{"compound": "α-germanium(II) telluride", "space_group": "R3m, rhombohedral", "method": "r2SCAN+rVV10", "density-of-states mass of the electrons [mₑ]": 0.64, "electron mass in the lightest direction [mₑ]": 0.09, "electron mass in the heaviest direction [mₑ]": 0.33, "electrons' distance to the next band at their edge [eV]": 0.30, "density-of-states mass of the holes [mₑ]": 0.87, "hole mass in the lightest direction [mₑ]": 0.16, "measured": "hole mass 0.3 m_e (2e+20 carriers per cm³, density-of-states)"}
{"compound": "Aurivillius-phase BBN", "method": "r²SCAN", "density-of-states mass of the electrons [mₑ]": 1.16, "electron mass in the lightest direction [mₑ]": 0.31, "electrons' distance to the next band at their edge [eV]": 0.05, "density-of-states mass of the holes [mₑ]": 4.65, "hole mass in the lightest direction [mₑ]": 1.84, "holes' distance to the next band at their edge [eV]": 0.02}